crystal & space group & case & lab value & theory & remark & result \\
\hline
monoclinic CdZnW₂O₈ & P2 & - & - & HSE06@PBE & - & calculated maximum gap around the Fermi energy 4.682 eV; calculated energy separation between the highest filled and lowest empty states 4.682 eV \\
hexagonal WMo₃S₈ & P-6m2 & substitutional Se on the S site (Se_S) (site 1 of 4), 1-in-24 replacement & - & PBE0 & - & calculated maximum gap around the Fermi energy 1.845 eV; calculated energy separation between the highest filled and lowest empty states 1.845 eV \\
monoclinic In₃Ga₄AlP₈ & Pm & neutral In on the Ga site (In_Ga) (site 2 of 4), supercell of 32 atoms & - & HSE03 & - & calculated maximum gap around the Fermi energy 1.744 eV; calculated energy separation between the highest filled and lowest empty states 1.744 eV \\
α-cristobalite silica & - & substitutional Sb on the Si site (Sb_Si), 1-in-8 replacement & undoped SiO2 (quartz, P3121): band gap = 9.0 eV (approximate) & PBE0@PBE & - & calculated maximum gap around the Fermi energy 3.225 eV; calculated energy separation between the highest filled and lowest empty states 2.658 eV; net spin magnetization integrated over the cell 1 μ_B; maximum local spin moment 0.192 μ_B \\
monoclinic Lu₂TaNbO₈ & P2 & - & - & HSE06@PBE & - & calculated maximum gap around the Fermi energy 5.656 eV; calculated energy separation between the highest filled and lowest empty states 5.656 eV \\
Ba2PCl & R-3m & S substituting for Cl, 1 in 7 & - & PBE0 & doubtful & calculated maximum gap around the Fermi energy 1.671 eV \\
PbSnBr2I2 & R3m & neutral I vacancy (next to 3 Sn), 24-atom cell & - & PBE+D3(BJ) & doubtful: the moment doesn't fit the electron count, so bands are partly filled on this k-mesh & calculated maximum gap around the Fermi energy 1.126 eV; calculated energy separation between the highest filled and lowest empty states 0.000 eV \\
β-silicon nitride & - & - & Si3N4 (amorphous): band gap = 5.0 eV (298 K) & DFT-PBE & - & calculated maximum gap around the Fermi energy 4.304 eV; calculated energy separation between the highest filled and lowest empty states 4.304 eV \\